Simulation summary

When the recoil ejection of SiHCl from the surface of Si(100)-(2×1), with one H on each dimer atom, then modified (added HCl: 2.5 per nm²) (kick along the outward normal to the group SiHCl as a whole, which has 2 Si-Si bonds to the surface and whose Si lies 3.12 Å below the highest atom, 1.18 nm² cell at 0 K, one trajectory after a recoil of 7.115 eV) is calculated with r2SCAN molecular dynamics, the normal kinetic energy of SiHCl at 191.17 fs is 0.36 eV.